Simulation summary

When PbCuSO6H2 (space group P21/m) is calculated with r²SCAN+rVV10, the highest phonon frequency is 3577 cm-1, the highest longitudinal phonon frequency at gamma is 3577 cm-1, the mean phonon frequency is 650 cm-1, the Debye temperature of the mean phonon frequency is 1246 K, the widest phonon gap is 1814 cm-1 and the zero point energy is 120.8 meV/atom.